Simulation summary

| formula | case | method | remark | electronic energy of reaction [eV] | Gibbs reaction energy at 200 °C, all gases at 1 bar each [eV] | Gibbs reaction energy at 300 °C, all gases at 1 bar each [eV] | Gibbs reaction energy at 400 °C, all gases at 1 bar each [eV] |
|---|---|---|---|---|---|---|---|
| reaction Sc(Me-amd)Cp2(g) + 5/2 [AlI3]2(g) + 6 H2(g) → Al3Sc(s) + 2 AlCp(g) + CH3NCCH2(g) + HCN(g) + 15 HI(g) | Me-amd: N,N'-dimethylacetamidinate | optB88-vdW//rev-vdW-DF2 | this method missed its lab check, putting depositions too far uphill | 24.55 | 16.69 | 15.28 | 13.88 |
| reaction WH2Cp2(g) + 20 N2O(g) → W(s) + 10 CO2(g) + 6 H2(g) + 20 N2(g) | - | optB88-vdW//rev-vdW-DF2 | this method missed its lab check, putting depositions too far uphill | -48.37 | -60.21 | -62.31 | -64.46 |
| reaction 3/2 Mo2N(s) + MoOCl4(g) → 2 MoCl2(s) + 1/2 MoO2(s) + 3/2 MoN(s) | - | r2SCAN+rVV10//rev-vdW-DF2 | this method missed its lab check, putting depositions too far uphill | -3.51 | -2.23 | -1.98 | -1.73 |
| the reaction Ru(Me-amd)2(CO)2(g) + 4 H2O(g) → Ru(s) + 4 HCN(g) + 6 CO(g) + 11 H2(g) | Me-amd: N,N'-dimethylacetamidinate | r2SCAN+rVV10//rev-vdW-DF2 | this method missed its lab check, putting depositions too far uphill | 17.84 | 4.70 | 2.55 | 0.37 |
| gas-to-solid reaction forming one MoSi₂(s) from MoCl₄(g) and 4 SiH₂I₂(g), with 2 SiCl₂(g) and 8 HI(g) as by-products | - | rev-vdW-DF2 | this method missed its lab check, putting depositions too far uphill | 3.60 | 0.29 | -0.31 | -0.92 |
| the reaction 5 MoH2Cp2(g) + 3 SiH3N(CH3)2(g) → Mo5Si3(s) + 10 CpH(g) + 3 CH3NCH2(g) + 6 H2(g) | - | r2SCAN+rVV10//rev-vdW-DF2 | this method missed its lab check, putting depositions too far uphill | 2.83 | -5.25 | -6.86 | -8.44 |
| reaction 2 Ni(acac)2(g) + 7 AlI3(g) + 13/2 H2(g) → Ni2Al3(s) + 4 Al(acac)I2(g) + 13 HI(g) | acac: acetylacetonate | optB88-vdW//rev-vdW-DF2 | this method missed its lab check, putting depositions too far uphill | -0.07 | -1.16 | -1.35 | -1.53 |
| reaction Mo(PF3)6(g) + 2/3 O3(g) → Mo(s) + 2 POF3(g) + 4 PF3(g) | - | RPBE//rev-vdW-DF2 | this method missed its lab check, putting depositions too far uphill | -4.29 | -7.94 | -8.64 | -9.33 |